Computed values

A surface Hf atom (bonded to 6 O, and to N of the adsorbate; 3.2 Å below the adsorbate-free surface's top heavy atom) beside intact adsorbed tBuNH2 on amorphous HfO2 with 6.7 OH per nm² (coverage 0.84 per nm²) was studied in PBEsol ΔSCF on r2SCAN+rVV10 geometries (remark: its lab check passed, but had no case like this; one small patch, and a learned potential made the glass; its calibration, in a metal, may not carry over; less sure for a transition metal in a compound), where its Hf 4f7/2 core ionization energy (relative to the vacuum level of the surface with no adsorbate, calibrated using one experimental peak) equals 20.37 eV.